| compound | space group | case | method | remark | result |
|---|---|---|---|---|---|
| SiO2 on Si(001) | - | Si dangling bond (backed by three Si, a centre of the Pb family) near the interface, 0.9 Å into the Si from interface 1, total charge 0, reaction: Si• + H2 → Si-H + H | RPBE | one path at one site in one model; the released atom ends up bonded, not free; the same calculation in HSE06 missed its lab check | forward activation energy 0.38 eV |
| hafnium mononitride | Fm-3m | free-standing (110) nanofilm (thickness 0.48 nm), 3 atomic layers | r2SCAN | this method missed its lab check on elements' work functions; magnetic here, unlike the bulk, perhaps spuriously | work function 3.85 eV |
| gallium antimonide-I | - | Er-on-Ga substitution, neutral, Er relaxed off the site, like an interstitial beside a vacancy, 1e20 defects/cm³ | r2SCAN + T-matrix and Boltzmann transport | this method missed its lab check | mode-averaged phonon-defect scattering rate at ν = 0.5 THz 0.37 ns⁻¹; mode-averaged phonon-defect scattering rate at ν = 1 THz 62 ns⁻¹; mode-averaged phonon-defect scattering rate at ν = 1.5 THz 88 ns⁻¹; mode-averaged phonon-defect scattering rate at ν = 2 THz 100 ns⁻¹; mode-averaged phonon-defect scattering rate at ν = 3 THz 81 ns⁻¹ |
| initially bare Mo(211), after adsorbing 12.4 Br per nm² | - | reaction Br(g) → Br(surface), 0.97 nm² cell | rev-vdW-DF2//r2SCAN+rVV10 | r2SCAN+rVV10 missed its lab check; a rebuilt layer, which a real surface needn't reach; r2SCAN+rVV10's magnetism here may be an artefact | coverage-averaged reaction energy, 0 → this coverage -3.13 eV |
| amorphous InGaZnO_x (In/Ga/Zn molar ratio 2/3/1) | - | In atom (bonded to 5 O; to 4 O without the defect; 2.84 Å from the defect) at interstitial H (charge +1; as a hydroxyl; nearest metals Ga at 2.5 Å, In at 2.6 Å, In at 2.8 Å, In at 2.8 Å and In at 3.1 Å) | LAK on r2SCAN geometries | such values missed their lab check, which had only other elements; a learned potential made the glass; the sign means little, as η is near 1 | quadrupole coupling constant C_Q of ¹¹⁵In -246 MHz |
| a-InGaZnO4 obtained at a quenching rate of 3 K ps⁻¹ | - | In atom (with a share of the trapped electrons; neighbours O at 2.12, 2.22, 2.27 and 2.33 Å; nearest metal In at 2.86 Å; 1.78 Å from the defect) at an O vacancy holding one H (charge -1; as H on metal; the missing O was bonded to 2 In and 1 Zn; nearest metals In at 1.8 Å, In at 1.9 Å, Zn at 2.2 Å, Ga at 3.3 Å and Zn at 3.5 Å) | r2SCAN ΔSCF | not checked against measurements; a learned potential made the glass; it may ionize in a larger cell; metals trap two of the electrons, and in HSE06 such forms are almost never as stable as charge +1; without the cell's charged background, about 0.2 eV higher per unit of positive charge | In 3d core-level binding energy shift relative to the In average in the defect-free film -0.60 eV |
| Br/Si(111) at a coverage of one Br on every top-layer Si atom | - | etch step (*Si)3SiBr + NH3(g) → (*Si)3Si(NH2) + HBr(g) (NH3 replacing Br), 1.15 nm² cell | RPBE//r2SCAN+rVV10 | r2SCAN+rVV10 missed its lab check on barriers | reaction barrier measured from the adsorbed initial state 2.12 eV; energy of the transition state with respect to the infinitely separated reactants 2.16 eV; backward activation energy Ea,b (adsorbed products as reference) 1.85 eV; max(E_later − E_earlier) over all pairs of states on the reaction pathway, desorption included 2.16 eV |
| clean tantalum (110) surface | - | ordered monolayer of the carboxylic acid C7HF5O2 (R-COOH → RCOO* + ½ H2, R = pentafluorophenyl) | rev-vdW-DF2 | not checked against measurements; a small difference, which magnifies errors; at one density or more, a carboxylate has bent over, and binds through its carbon too | incremental reaction energy per added molecule (3.26 → 3.72 nm⁻², negative if exothermic) -1.9 eV; incremental reaction energy per added molecule (3.72 → 4.35 nm⁻², negative if exothermic) -3.1 eV |